DFT results

BiMg2MnO6 (R3) | r²SCAN | theoretical band gap: 0.13 eV
half-Heusler TiPtGe (F-43m), (110) surface, ending in TiPtGe over TiPtGe, from the bulk band edges | r²SCAN | ionization energy: 4.63 eV
InAlN2 (Pna21), N vacancy, site 4a at 0.1 0.15 0.41 | DD-RSH-CAM | transition level above valence band (+3/+2): 0.99 eV | transition level below conduction band (+3/+2): 2.19 eV | transition level above valence band (+2/+1): 1.02 eV | transition level below conduction band (+2/+1): 2.16 eV | transition level above valence band (+1/0): 3.15 eV | transition level below conduction band (+1/0): 0.03 eV
InGaS3 (Cmc21) | r²SCAN+rVV10 | nearest neighbours (Ga–S): 2.23 Å | nearest neighbours (In–S): 2.54 Å
C10H8CoN6O4S2 (P-1), (1 1 1) facet, top layer H, then CHO, CN (out of CHN) and CHN, from the bulk band edges | HSE | ionization energy: 5.20 eV
InGaZnO4 (P2/m), nearest-neighbor Sn_In–V_Zn pair, ordered arrangement of the alloy atoms | PBE0 (remark: Sn_In–v_Zn can rearrange into a lower defect) | metastable transition level above valence band (0/-1): 1.22 eV
HfMnGe (P-62m), (11-21) facet, top layer 2 Ge, then 2 Hf and, on the other side, top layer MnGe, then Hf | r²SCAN | mean surface energy: 1.79 J/m² | mean tensile surface stress averaged over directions: 1.5 N/m
alpha-Al2O3 (R-3c), nearest-neighbor F_O–H_i pair | r²SCAN | transition level above valence band (+2/0): 4.06 eV | transition level above valence band (0/-2): 6.98 eV
K2AgAs3Se6 (P21/c), V_Ag defect, growth conditions most conducive to defect formation | r²SCAN+rVV10 with HSE06 band edges (remark: further charges may be stable) | formation energy with Fermi level at valence band top (charge 0): 0.63 eV | formation energy with Fermi level at valence band top (charge -1): 1.15 eV
CaGe4O9 (C2), Ca on Ge's site, site 4c at 0.22 0.29 0.32 | r²SCAN with HSE06 band edges (remark: further charges may be stable) | unpaired electrons (charge +2): 2 | unpaired electrons (charge +1): 1 | unpaired electrons (charge -1): 1 | unpaired electrons (charge -2): 0.00
Ge0.619Ti0.381O2 (P42/mnm), random solid solution | r²SCAN | mixing energy: 21.9 meV/atom | interaction parameter: 0.279 eV per shared site | density: 5.41 g/cm³ | volume above Vegard's law: 0.3 %
BiSnSbO6 (P312), F_O defect | r²SCAN with HSE06 band edges | unpaired electrons (charge +1): 0.00 | unpaired electrons (charge 0): 1 | unpaired electrons (charge -1): 0.00